Relaxed structures from a DFT study of the reaction NH3* → NH2* + H* on Ir(211) precovered with 1.6 acac per nm²

They can include metastable forms and reference structures, such as a clean host or a free molecule. Learned potentials proposed many of the starting structures, and made any amorphous part.

A slab (C15H21Ir120O6), relaxed in rev-vdW-DF2 with the first 60 atoms held:
162
Lattice="13.643 0 0 -2.7286 13.3674 0 0 0 27.5" pbc="T T F"
Ir 6.822 0 6
Ir -0.273 1.337 6
Ir 6.276 2.674 6
Ir -0.819 4.01 6
Ir 5.73 5.347 6
Ir -1.364 6.684 6
Ir 5.184 8.02 6
Ir -1.91 9.357 6
Ir 4.639 10.694 6
Ir -2.456 12.031 6
Ir 2.183 0.446 6.788
Ir 8.732 1.782 6.788
Ir 1.637 3.119 6.788
Ir 8.186 4.456 6.788
Ir 1.091 5.792 6.788
Ir 7.64 7.129 6.788
Ir 0.546 8.466 6.788
Ir 7.094 9.803 6.788
Ir 0 11.139 6.788
Ir 6.549 12.476 6.788
Ir 11.187 0.891 7.575
Ir 4.093 2.228 7.575
Ir 10.642 3.565 7.575
Ir 3.547 4.901 7.575
Ir 10.096 6.238 7.575
Ir 3.002 7.575 7.575
Ir 9.55 8.912 7.575
Ir 2.456 10.248 7.575
Ir 9.004 11.585 7.575
Ir 1.91 12.922 7.575
Ir 0 0 8.363
Ir 6.549 1.337 8.363
Ir -0.546 2.674 8.363
Ir 6.003 4.01 8.363
Ir -1.091 5.347 8.363
Ir 5.457 6.684 8.363
Ir -1.637 8.02 8.363
Ir 4.912 9.357 8.363
Ir -2.183 10.694 8.363
Ir 4.366 12.031 8.363
Ir 9.004 0.446 9.151
Ir 1.91 1.782 9.151
Ir 8.459 3.119 9.151
Ir 1.364 4.456 9.151
Ir 7.913 5.792 9.151
Ir 0.819 7.129 9.151
Ir 7.367 8.466 9.151
Ir 0.273 9.803 9.151
Ir 6.822 11.139 9.151
Ir -0.273 12.476 9.151
Ir 4.366 0.891 9.938
Ir 10.914 2.228 9.938
Ir 3.82 3.565 9.938
Ir 10.369 4.901 9.938
Ir 3.274 6.238 9.938
Ir 9.823 7.575 9.938
Ir 2.729 8.912 9.938
Ir 9.277 10.248 9.938
Ir 2.183 11.585 9.938
Ir 8.732 12.922 9.938
Ir 6.79 0 10.723
Ir 13.347 1.337 10.718
Ir 6.251 2.672 10.714
Ir 12.791 4 10.718
Ir 5.704 5.341 10.721
Ir 12.248 6.682 10.721
Ir 5.162 8.016 10.712
Ir 11.702 9.348 10.72
Ir 4.612 10.697 10.715
Ir 11.159 12.028 10.714
Ir 7.071 9.798 11.441
Ir 2.158 0.438 11.454
Ir 8.706 1.78 11.453
Ir 1.605 3.118 11.461
Ir 8.153 4.46 11.486
Ir 1.05 5.785 11.457
Ir 7.614 7.12 11.486
Ir 0.522 8.464 11.454
Ir -0.04 11.132 11.46
Ir 6.518 12.478 11.451
Ir 11.197 0.892 12.297
Ir 4.1 2.225 12.261
Ir 10.653 3.548 12.324
Ir 3.554 4.934 12.299
Ir 10.093 6.229 12.286
Ir 3.002 7.577 12.261
Ir 9.563 8.915 12.325
Ir 2.461 10.25 12.296
Ir 9.006 11.578 12.266
Ir 1.921 12.887 12.302
Ir 0.012 0 13.114
Ir 6.54 1.348 13.146
Ir -0.527 2.676 13.132
Ir 5.997 4.005 13.122
Ir -1.087 5.334 13.12
Ir 5.459 6.695 13.11
Ir -1.615 8.018 13.134
Ir 4.907 9.361 13.109
Ir 11.451 10.693 13.116
Ir 4.374 12.035 13.146
Ir 8.942 0.458 13.763
Ir 1.886 1.773 13.776
Ir 8.45 3.109 13.779
Ir 1.379 4.47 13.793
Ir 7.883 5.782 13.836
Ir 0.782 7.104 13.764
Ir 7.334 8.521 13.767
Ir 0.214 9.817 13.769
Ir 6.771 11.125 13.754
Ir -0.29 12.479 13.784
Ir 4.26 0.9 14.505
Ir 3.732 3.514 14.508
Ir 2.637 8.887 14.529
Ir 8.646 12.899 14.538
Ir 10.859 2.192 14.553
Ir 10.328 4.879 14.555
Ir 3.21 6.224 14.59
Ir 9.743 7.568 14.577
Ir 9.178 10.265 14.569
Ir 2.116 11.583 14.559
O 7.371 5.769 15.921
H 5.591 8.873 16.3
H -2.051 12.691 16.324
O 3.701 6.997 16.396
C 3.515 8.348 16.385
O 9.595 10.929 16.435
C 9.488 12.291 16.419
O 10.531 5.398 16.478
C 10.406 6.748 16.497
H -1.147 7.203 16.538
O 10.8 1.893 16.624
C 9.063 7.362 16.578
C 2.113 8.82 16.582
O 2.023 11.232 16.63
C 8.121 12.849 16.583
H 13.344 0.732 16.821
C 7.864 6.536 16.78
H 4.527 10.218 16.792
H 1.439 8.012 16.895
C 4.696 9.136 16.886
H 7.387 12.087 16.88
C 10.716 13.009 16.91
C 11.587 7.47 17.098
H 11.447 8.56 17.059
C 10.605 0.787 17.201
H 9.049 8.295 17.155
C 1.784 10.111 17.171
H 4.877 8.882 17.946
H 6.175 6.163 18.047
H 10.891 12.742 17.968
C 7.189 6.576 18.118
H 11.716 7.146 18.146
H -0.007 9.883 18.285
H 8.976 0.521 18.539
H 7.163 7.603 18.508
C 1.052 10.134 18.48
C 10.036 0.83 18.587
H 7.785 5.974 18.825
H 1.091 11.136 18.923
H 10.086 1.848 18.989
H 1.443 9.38 19.178
H 10.55 0.122 19.252
